Al₃Os₂ (I4/mmm), isolated [110] nanowire with a diameter of 0.44 nm, made, wire stoichiometry Al₃Os₂, 5 atoms in the 1D unit cell, temperature 300 K, axial current flow / r2SCAN (remark: not checked against measurements; partly reconstructed from the ideal cut; magnetic here, unlike the bulk, perhaps spuriously) / ballistic conductance Gb with EF shifted by -0.2 eV: 0.986 G₀ / ballistic conductance Gb with EF shifted by -0.1 eV: 0.996 G₀ / ballistic conductance Gb with EF shifted by +0.1 eV: 1.39 G₀ / ballistic conductance Gb with EF shifted by +0.2 eV: 1.76 G₀
RhSi (Pnma), isolated [100] nanowire with a diameter of 0.79 nm, made, wire stoichiometry Rh₁₀Si₁₀, 20 atoms in the 1D unit cell, temperature 300 K, axial current flow / r2SCAN (remark: not checked against measurements; partly reconstructed from the ideal cut; gapped, so only thermal carriers conduct and the value is very unsure; another spin state competes) / ballistic conductance Gb: 0.122 G₀ / area-specific ballistic conductance G_bal/A: 0.0192 ×10¹⁵ S/m² / bulk-normalized ballistic conductance per area: 0.164 / electrical conductivity normalized to the bulk value for the same constant relaxation time: 0.0943
IrAl₃ (P6₃/mmc), isolated [101̄0] nanowire with a diameter of 0.79 nm, made, wire stoichiometry Al₁₈Ir₆, 24 atoms in the 1D unit cell, temperature 300 K, axial current flow / r2SCAN (remark: not checked against measurements) / ballistic conductance Gb: 3.98 G₀ / area-specific ballistic conductance G_bal/A: 0.622 ×10¹⁵ S/m² / bulk-normalized ballistic conductance per area: 2.66 / electrical conductivity normalized to the bulk value for the same constant relaxation time: 2.05